DFT results

Compound & Space group & Functional & Result \\
\hline
Sc-Pt-Cu compound Sc$_2$PtCu & P4/mmm & r²SCAN & unscreened plasma frequency 5.79 eV; √⟨v_F²⟩ 5.85 ×10⁵ m/s; figure of merit ρ$_{0λ}$ 8.99 ×10⁻¹⁶ Ω m²; min. plasma freq. 5.57 eV; maximum plasma frequency 6.20 eV; figure of merit ρλ along the optimal transport axis 8.25 ×10⁻¹⁶ Ω m² \\
YZr2Fe & Immm & r²SCAN & unscreened plasma frequency 3.20 eV; √⟨v_F²⟩ 3.40 ×10⁵ m/s; figure of merit ρ$_{0λ}$ 17.7 ×10⁻¹⁶ Ω m²; min. plasma freq. 2.41 eV; maximum plasma frequency 4.07 eV; figure of merit ρλ along the optimal transport axis 12.0 ×10⁻¹⁶ Ω m² \\
Hf-Pt-Sn compound HfPt$_6$Sn & P4/mmm & r²SCAN & unscreened plasma frequency 1.93 eV; √⟨v_F²⟩ 3.08 ×10⁵ m/s; figure of merit ρ$_{0λ}$ 44.5 ×10⁻¹⁶ Ω m²; min. plasma freq. 1.81 eV; maximum plasma frequency 1.98 eV; figure of merit ρλ along the optimal transport axis 42.6 ×10⁻¹⁶ Ω m² \\
Ba3YPd2O9 & P63/mmc & r²SCAN & unscreened plasma frequency 0.76 eV; √⟨v_F²⟩ 0.82 ×10⁵ m/s; figure of merit ρ$_{0λ}$ 78.3 ×10⁻¹⁶ Ω m²; min. plasma freq. 0.55 eV; maximum plasma frequency 1.05 eV; figure of merit ρλ along the optimal transport axis 44.4 ×10⁻¹⁶ Ω m² \\
Ce-Hg compound CeHg$_3$ & P6$_3$/mmc & r²SCAN & unscreened plasma frequency 3.55 eV; √⟨v_F²⟩ 4.18 ×10⁵ m/s; figure of merit ρ$_{0λ}$ 17.3 ×10⁻¹⁶ Ω m²; min. plasma freq. 3.32 eV; maximum plasma frequency 3.67 eV; figure of merit ρλ along the optimal transport axis 16.3 ×10⁻¹⁶ Ω m² \\
YVB$_4$ (yttrium vanadium boride) & Pbam & r²SCAN & unscreened plasma frequency 1.82 eV; √⟨v_F²⟩ 2.76 ×10⁵ m/s; figure of merit ρ$_{0λ}$ 44.1 ×10⁻¹⁶ Ω m²; min. plasma freq. 1.41 eV; maximum plasma frequency 2.24 eV; figure of merit ρλ along the optimal transport axis 32.8 ×10⁻¹⁶ Ω m² \\
Cu-Ga-Al compound Cu$_2$Ga$_2$Al & Pmmn & r²SCAN & unscreened plasma frequency 6.35 eV; √⟨v_F²⟩ 10.4 ×10⁵ m/s; figure of merit ρ$_{0λ}$ 13.8 ×10⁻¹⁶ Ω m²; min. plasma freq. 5.19 eV; maximum plasma frequency 6.90 eV; figure of merit ρλ along the optimal transport axis 12.0 ×10⁻¹⁶ Ω m² \\
Y-Mg-Pd compound Y$_2$MgPd$_3$ & P$\bar{3}$m1 & r²SCAN & unscreened plasma frequency 4.57 eV; √⟨v_F²⟩ 5.75 ×10⁵ m/s; figure of merit ρ$_{0λ}$ 14.4 ×10⁻¹⁶ Ω m²; min. plasma freq. 4.55 eV; maximum plasma frequency 4.57 eV; figure of merit ρλ along the optimal transport axis 14.1 ×10⁻¹⁶ Ω m² \\
Au$_7$In$_2$SnSb$_2$ (gold indium tin antimonide) & C2/m & r²SCAN & unscreened plasma frequency 5.27 eV; √⟨v_F²⟩ 8.74 ×10⁵ m/s; figure of merit ρ$_{0λ}$ 16.6 ×10⁻¹⁶ Ω m²; min. plasma freq. 2.81 eV; maximum plasma frequency 6.31 eV; figure of merit ρλ along the optimal transport axis 12.2 ×10⁻¹⁶ Ω m² \\
La-Pd-In compound La$_4$Pd$_{12}$In & Im$\bar{3}$m & r²SCAN & unscreened plasma frequency 2.89 eV; √⟨v_F²⟩ 4.20 ×10⁵ m/s; figure of merit ρ$_{0λ}$ 32.0 ×10⁻¹⁶ Ω m² \\
Ba-Ag-Zn compound Ba$_2$AgZn$_3$ & Cm & r²SCAN & unscreened plasma frequency 3.62 eV; √⟨v_F²⟩ 4.22 ×10⁵ m/s; figure of merit ρ$_{0λ}$ 17.3 ×10⁻¹⁶ Ω m²; min. plasma freq. 3.37 eV; maximum plasma frequency 3.93 eV; figure of merit ρλ along the optimal transport axis 16.3 ×10⁻¹⁶ Ω m² \\
Hf4GeP & P4/mcc & r²SCAN & unscreened plasma frequency 3.75 eV; √⟨v_F²⟩ 5.57 ×10⁵ m/s; figure of merit ρ$_{0λ}$ 21.1 ×10⁻¹⁶ Ω m²; min. plasma freq. 2.21 eV; maximum plasma frequency 5.69 eV; figure of merit ρλ along the optimal transport axis 9.93 ×10⁻¹⁶ Ω m² \\